Crystal; Space group; System; Method; Remark; Result
SiO2 (silica); P42/mnm; rutile-type structure, in tension along [100], other stresses relaxed; DFT-r2SCAN; past the first instability in r2SCAN; "stiffness of the softest long-wavelength acoustic mode at a tensile strain of 12.5% 89.8 GPa; stiffness of the softest long-wavelength acoustic mode at a tensile strain of 15% 58.0 GPa; stiffness of the softest long-wavelength acoustic mode at a tensile strain of 17.5% 26.7 GPa"
AlAs (aluminum arsenide); F-43m; in compression along [111], other stresses relaxed; DFT-r2SCAN; past the first instability in r2SCAN; effective elastic modulus of the slowest sound wave at a compressive strain of 20% -8.0 GPa